Computed values

Task: estimate the DFT (r2SCAN) result for Si on Y's site next to a vacancy of O in cubic Y2O3 (space group Ia-3) (charge -3, on the Y site with 6 O at 2.25 to 2.33 Å).
Answer: Bader charge of Y (one atom 4.6 Å from the defect's centre) 2.19 e

Task: estimate the DFT (r2SCAN) result for cleavage through a sheet of Y on Ir sites in the (111) plane of Ir (space group Fm-3m) (3.91 Y per nm² or 1 per 4 primitive cells of the plane, neutral cell, cut between atomic planes 2.22 Å apart, with Y on the relaxed surface after cleaving).
Answer: Bader charge of Y 1.74 e, shortest Y-Ir distance 2.854 Å and height of Y above the outermost host atom 0.87 Å